DFT results

[DD-r2SCAN] beta-Si₃N₄, Hg on the Si site, global-minimum configuration found for each charge state (remark: the supercell may bias an open shell's anisotropy; not checked against measurements): minimum eigenvalue of the elastic dipole tensor P(q = -1), electron chemical potential at the VBM (positive for a defect that expands the host) = 17.0 eV, intermediate principal component of the defect elastic dipole in charge state -1, Fermi energy at the valence-band maximum, positive for a defect that expands the host = 29.8 eV, P1 in the -1 charge state for EF = Ev (elastic dipole principal values ordered P1 ≥ P2 ≥ P3, positive for dilatation of the crystal) = 30.4 eV
[PBEsol] zinc-blende GaP (space group F-43m), interstitial H, in the lowest form on its migration path (remark: not checked against measurements): minimum eigenvalue of the elastic dipole tensor P(q = +1), electron chemical potential at the VBM (positive for a defect that expands the host) = 4.9 eV, intermediate principal component of the defect elastic dipole in charge state +1, Fermi energy at the valence-band maximum, positive for a defect that expands the host = 4.9 eV, P1 in the +1 charge state for EF = Ev (elastic dipole principal values ordered P1 ≥ P2 ≥ P3, positive for dilatation of the crystal) = 9.1 eV
[DD-r2SCAN] α-Al2O3 (space group R-3c), Si on Al's site next to a vacancy of O, in its lowest form at each charge (remark: not checked against measurements): minimum eigenvalue of the elastic dipole tensor P(q = -1), electron chemical potential at the VBM (positive for a defect that expands the host) = 2.6 eV, intermediate principal component of the defect elastic dipole in charge state -1, Fermi energy at the valence-band maximum, positive for a defect that expands the host = 7.0 eV, P1 in the -1 charge state for EF = Ev (elastic dipole principal values ordered P1 ≥ P2 ≥ P3, positive for dilatation of the crystal) = 28.4 eV
[HSE06] wurtzite AlN, O interstitial defect, global-minimum configuration found for each charge state (remark: the same atoms are lower as another defect; not checked against measurements): minimum eigenvalue of the elastic dipole tensor P(q = +1), electron chemical potential at the VBM (positive for a defect that expands the host) = 8.1 eV, intermediate principal component of the defect elastic dipole in charge state +1, Fermi energy at the valence-band maximum, positive for a defect that expands the host = 12.0 eV, P1 in the +1 charge state for EF = Ev (elastic dipole principal values ordered P1 ≥ P2 ≥ P3, positive for dilatation of the crystal) = 21.3 eV
[DD-r2SCAN] InGaZnO₄ (space group P2/m), F interstitial defect adjacent to a H interstitial defect, cation-ordered structure, lowest-energy configuration for each charge state (remark: not checked against measurements): minimum principal component of the elastic dipole tensor for q = 0 (positive = expansive) = 9.1 eV, intermediate eigenvalue of the elastic dipole tensor in charge state 0 (positive for lattice expansion) = 18.1 eV, largest eigenvalue of the defect force-dipole tensor at charge 0 (positive when the defect expands the lattice) = 19.7 eV
[r2SCAN] alpha-quartz SiO2 (space group P3221), F on O's site next to a vacancy of Si, in its lowest form at each charge (remark: the supercell may bias an open shell's anisotropy; not checked against measurements): minimum principal component of the elastic dipole tensor for q = 0 (positive = expansive) = -14.3 eV, intermediate eigenvalue of the elastic dipole tensor in charge state 0 (positive for lattice expansion) = 5.0 eV, largest eigenvalue of the defect force-dipole tensor at charge 0 (positive when the defect expands the lattice) = 6.8 eV
[HSE06] 4H-SiC, As on the Si site adjacent to a H interstitial defect, global-minimum configuration found for each charge state (remark: not checked against measurements): minimum principal component of the elastic dipole tensor for q = 0 (positive = expansive) = 5.5 eV, intermediate eigenvalue of the elastic dipole tensor in charge state 0 (positive for lattice expansion) = 6.2 eV, largest eigenvalue of the defect force-dipole tensor at charge 0 (positive when the defect expands the lattice) = 7.5 eV
[DD-r2SCAN] zincblende SiGe, vanadium interstitial defect, chemically ordered alloy, most stable configuration at every charge state (remark: the spin is unsure; not checked against measurements): minimum principal component of the elastic dipole tensor for q = 0 (positive = expansive) = 1.5 eV, intermediate eigenvalue of the elastic dipole tensor in charge state 0 (positive for lattice expansion) = 1.5 eV, largest eigenvalue of the defect force-dipole tensor at charge 0 (positive when the defect expands the lattice) = 3.6 eV